{"compound": "amorphous InGaZnO4 (cooled at 3 K/ps)", "system": "Zn atom (neighbours O at 1.94, 1.99 and 2.01 Å; H at 1.69 Å; nearest metal Zn at 2.88 Å; 1.69 Å from the defect) at interstitial H (charge -1; as H on metal; nearest metals Zn at 1.7 Å, Zn at 1.9 Å, In at 2.2 Å, Ga at 2.7 Å and Ga at 3.1 Å)", "method": "HSE06 on r2SCAN geometries", "remark": "such values missed their lab check; a learned potential made the glass; usually not the lowest form at this charge; includes a lasting rearrangement of the glass", "quadrupole coupling C_Q of ⁶⁷Zn [MHz]": -21.1, "field-gradient asymmetry η": 0.62}